| Crystal | Symmetry | Case | Method | Calculated direct gap E_g,dir [eV] |
|---|---|---|---|---|
| (10-10) Ga6SbAs5 surface | P31m, #157 | 6.1 Å film | HSE06@PBE | 1.742 |
| (100) FrCdP surface | P4/nmm, #129 | 20.2 Å film | mBEEF | 0.694 |
| TlCuZrSe3 | Cmcm | (110) surface, 7.4 Å film | HSE | 2.019 |
| ScBi3O6 | P2_1/c, #14 | - | r2SCAN+rVV10 | 2.761 |
| WMoSTe3 | P2_1/m, #11 | free-standing 2D crystal, 1 layer | rev-vdW-DF2 | 1.244 |
| (11-20) Ca2LaBiO6 surface | R-3, #148 | 12.0 Å film | HSE | 3.321 |
| (001) IrAsTe surface | P2_13, #198 | 6.2 Å film | HISS | 1.213 |
| (101) PdTl2Br2Cl4 surface | I4/mmm, #139 | 11.3 Å film | HSE | 2.120 |
| (10-10) Cs2PbCl6 surface | P-3m1, #164 | 6.3 Å film | N12 | 1.777 |
| (100) ordered In0.2Al0.8Sb surface | I-4, #82 | 14.8 Å film | r²SCAN | 0.439 |
| (100) Na2Tl3Br5 surface | C2/m, #12 | 12.7 Å film | HSE03 | 3.643 |
| (001) RhGeTe surface | Pbca, #61 | 11.5 Å film | HISS | 1.100 |